Simulation summary

Q: What does PBEsol give for Al7P4SbAs2 in P1?
A: The direction-averaged optical dielectric constant is 9.371 and the mean long-wavelength refractive index is 3.061.

Task: estimate the AK13 result for MgGaAlO4 in Imma.
Answer: direction-averaged optical dielectric constant 2.949 and mean long-wavelength refractive index 1.717